First-principles data

Crystal & Space group & Functional & Remark & Result \\
\hline
ScBr3Cl2 & C2/m, #12 & r2SCAN+rVV10 & without LO-TO splitting & highest zone-center phonon 323 cm⁻¹ \\
intermetallic Na2Ag & I4/mcm, #140 & anisotropic Eliashberg theory in PBEsol & - & superconducting temperature by anisotropic Eliashberg theory 0.0 K \\